First-principles data

- ordered CdS0.8Se0.2 (I-4): HSE06 formation energy per atom -0.74 eV atom⁻¹
- CoCuSn2 intermetallic (P-3m1): PBEsol lowest zone-center optical phonon frequency (negative if imaginary) 136.4 cm-1
- ordered TiSbTe0.25Se0.75 (C2): r2SCAN mass per unit volume 6.628 g/cm^3, mean nearest-neighbour distance 2.676 Å, lattice parameter a 6.718 Å, lattice parameter b 12.65 Å, length of lattice vector c 6.720 Å, cell angle beta (conventional cell) 113.7 degrees
- rubidium zinc sulfide Rb2Zn3S4 (Ibam), point defect Se_S, substituted fraction x = 1/16: r²SCAN-L (remark: doubtful: it includes the strain energy of another functional's geometry) ΔE_sub 0.27 eV
- Ga2Al3BN6 (R3): r2SCAN theoretical maximum gap around the Fermi energy 3.882 eV, theoretical energy separation between the highest filled and lowest empty states 3.882 eV
- potassium bismuth oxide K3BiO4 (P-1), (100)-oriented surface, 12.1 Å thin film: HISS+SOC theoretical energy gap 3.57 eV
- CdC2O4 (P21/c): PBEsol+D3(BJ) theoretical maximum gap around the Fermi energy 3.380 eV, theoretical energy separation between the highest filled and lowest empty states 3.380 eV
- orthorhombic CuGeO3 (Pmma), Au substituting for Ge, 1 in 6: r2SCAN (remark: not the ground state; doubtful: the cells may be in different spin or electronic states, so their differences needn't come from the stated change) total spin moment per cell 3 μ_B
- Heusler TiRu2Si: optB86b-vdW near-Fermi-level density of states (DOS, window half-width ≈ 0.4 eV) 0.068 states/eV per atom
- Sc4CBiPb (Cmcm): PBEsol (remark: doubtful: it relaxed to a cell whose proportions differ from the given one's by over 8%) atomic volume 21.1 A^3/atom
- Ga3Al3P5Sb (Cm): PBEsol lattice parameter a 17.14 Å, lattice parameter b 3.936 Å, length of lattice vector c 7.873 Å
- Ca3Mg7Zn2 intermetallic (R-3m), point defect Au_Zn, substituted fraction x = 1/8: HSE06 (remark: doubtful: it includes the strain energy of another functional's geometry) ΔE_sub -1.13 eV
- magnesium lanthanum cobalt carbide MgLa2CoC (P4/mmm): r2SCAN near-Fermi-level density of states (DOS, window half-width ≈ 0.4 eV) 0.641 states/eV per atom
- MgMnPd14 intermetallic (P4/mmm): r²SCAN+rVV10 near-Fermi-level density of states (DOS, window half-width ≈ 0.4 eV) 1.040 states/eV per atom, spin polarization ratio near the Fermi energy -12.24 %, largest on-site spin moment 4.256 μ_B
- Pd6Zn2B (Fm-3m), (111) surface, 4.6 Å film: PET-MAD-S 1.6 (machine-learned potential) surface energy 1.40 J m⁻²
- A15 Nb3Sn: r2SCAN near-Fermi-level density of states (DOS, window half-width ≈ 0.4 eV) 1.123 states/eV per atom
- magnesium niobium oxide Mg2Nb2O7 (C2/m), (010)-oriented surface, 8.7 Å thin film: HSE06 theoretical energy gap 5.39 eV
- La2Ir2RhHg intermetallic (C2/m): r²SCAN+SOC (remark: doubtful: it includes the strain energy of another functional's geometry) formation energy per atom -0.59 eV atom⁻¹
- CrMn2Al intermetallic (P4/mmm): PBEsol+DMFT largest lasting magnetic moment of any d shell in the paramagnetic regime 0.520 μ_B, largest instantaneous d-shell magnetic moment 2.020 μ_B
- ordered Ge0.25Si0.75(110) (I-42d), H-terminated 11.6 Å slab: LAK VBM depth below vacuum 4.82 eV
- TaGeSb(100) (P4/nmm), 7.4 Å thin film: r²SCAN+SOC (remark: doubtful: it includes the strain energy of another functional's geometry) surface energy 1.54 J m⁻²
- Ta8Zn intermetallic, (110) surface slab, roughly 14 Å in thickness, outermost Ta sites occupied by Ti: HSE06 magnetic moment per atom 0.70 Bohr magnetons per atom
- Fe2CoPt3 (P4/mmm): EAM (force field) elastic stiffness constant C44 91.05 GPa, Poisson's ratio (Hill) 0.374
- hafnium tin germanide Hf6Sn2Ge, (10-10) surface slab, roughly 13 angstroms thick, using the ordered phase's crystallographic axes, outermost tin atoms replaced by lead: r2SCAN work function φ 3.98 eV